## orthorhombic CSi11 (space group Pmm2)
DFT-r2SCAN results
formation energy from the elements: 0.10 eV atom⁻¹

## MgZn3Te4 (space group R3m)
WC results
remark: doubtful: it includes the strain energy of another functional's geometry
formation energy from the elements: -0.48 eV atom⁻¹

## CuGe2P3 (space group Imm2)
vdW-DF2 results
formation energy from the elements: -0.09 eV atom⁻¹

## cubic LaAlCl6 (space group Fm-3m)
DFT-r2SCAN results
formation energy from the elements: -2.11 eV atom⁻¹

## rhombohedral Ba3La4O9 (space group R3)
MACE-MPA-0 (machine-learned potential) results
formation energy from the elements: -3.20 eV atom⁻¹

## trigonal WMo3N4 (space group P3m1)
DFT-PBEsol results
formation energy from the elements: -0.27 eV atom⁻¹

## tetragonal SrCaLi (space group P4/nmm)
PET-MAD-S 1.6 (machine-learned potential) results
formation energy from the elements: 0.05 eV atom⁻¹

## rhombohedral Cu2SnBr6 (space group R-3)
PET-MAD-S 1.6+D3(BJ) (machine-learned potential) results
formation energy from the elements: -0.73 eV atom⁻¹

## monoclinic CoTe5 (space group P2/m)
DFT-PBEsol results
formation energy from the elements: 0.03 eV atom⁻¹

## TlCdRhBr6 (space group P312)
DFT-HSE06 results
formation energy from the elements: -0.88 eV atom⁻¹

## monoclinic Ca3La3AlGa2Si3 (space group C2)
PET-OMat-S (machine-learned potential) results
formation energy from the elements: -0.58 eV atom⁻¹

## orthorhombic TaAgInSn (space group Pmmm)
DFT-HSE06 results
remark: doubtful: it includes the strain energy of another functional's geometry
formation energy from the elements: 0.27 eV atom⁻¹

## tetragonal Sr2MnO2F2 (space group I4/mmm)
DFT-PBEsol results
remark: not the ground state
formation energy from the elements: -2.86 eV atom⁻¹

## rhombohedral MgVI4 (space group R-3m)
r²SCAN+D3(BJ) results
formation energy from the elements: -1.27 eV atom⁻¹

## monoclinic Ti2Ta2C3 (space group C2/m)
PET-OMat-S (machine-learned potential) results
formation energy from the elements: -0.81 eV atom⁻¹

## cubic CdSc3N (space group Pm-3m)
AM05 results
formation energy from the elements: -1.04 eV atom⁻¹

## trigonal In3NPSb (space group P3m1)
DFT (LDA) results
formation energy from the elements: 0.07 eV atom⁻¹

## orthorhombic Ag2FePbS4 (space group Fmm2)
rev-vdW-DF2 results
remark: doubtful: it includes the strain energy of another functional's geometry
formation energy from the elements: -0.27 eV atom⁻¹

## orthorhombic GaAl2SbAs2 (space group Imm2)
DFT (LDA) results
formation energy from the elements: -0.32 eV atom⁻¹

## hexagonal RbCuTe (space group P-6m2)
DFT (LDA) results
formation energy from the elements: -0.54 eV atom⁻¹

## rhombohedral InAl4N4Sb (space group R3m)
DFT-HSE06 results
remark: doubtful: it includes the strain energy of another functional's geometry
formation energy from the elements: -0.80 eV atom⁻¹

## rhombohedral Ca2AsI (space group R-3m)
DFT-PBEsol results
formation energy from the elements: -1.51 eV atom⁻¹

## orthorhombic ScMgLa2 (space group Pmm2)
DFT (LDA) results
formation energy from the elements: 0.04 eV atom⁻¹

## tetragonal Cd2SnGeAs4 (space group I-4)
DFT (LDA) results
remark: doubtful: it includes the strain energy of another functional's geometry
formation energy from the elements: -0.05 eV atom⁻¹

## monoclinic Ag2ThAu2Se4 (space group C2/m)
PET-MAD-S 1.6 (machine-learned potential) results
formation energy from the elements: -0.65 eV atom⁻¹

## trigonal BiSb3Te4I4 (space group P3m1)
DFT (LDA) results
formation energy from the elements: -0.45 eV atom⁻¹

## trigonal Mg2SCl2 (space group P-3m1)
PET-OMAD-S+D3(BJ) (machine-learned potential) results
formation energy from the elements: -1.86 eV atom⁻¹

## Cd2BeSeTe2 (space group Imm2)
r²SCAN+D4+SOC results
formation energy from the elements: -0.53 eV atom⁻¹

## Ti4Nb3MoN4 (space group I4mm)
DFT-r2SCAN results
formation energy from the elements: -1.17 eV atom⁻¹

## cubic Cu3ZnN (space group Pm-3m)
DFT-r2SCAN results
formation energy from the elements: 0.28 eV atom⁻¹

## rhombohedral Na2HfSO6 (space group R-3)
DFT-PBEsol results
formation energy from the elements: -1.96 eV atom⁻¹

## tetragonal FeSi2 (space group I4/mcm)
DFT-PBEsol results
remark: not the ground state
formation energy from the elements: -0.41 eV atom⁻¹
measured: FeSi2 (β-lebeauite, Cmce): formation enthalpy = -19.4 kcal/mol, or -0.28 eV/atom (298 K)